First-principles data

Y2Cu2Si3 in Cmcm by r2SCAN → formation energy -0.69 eV per atom